Formula  Symmetry  Method  Surface energy [J/m²]
Cu2GaAlO4(10-14)  R-3m, no. 166  r²SCAN  0.92
antifluorite Li2Te(331)  Fm-3m, no. 225  r2SCAN+rVV10  0.43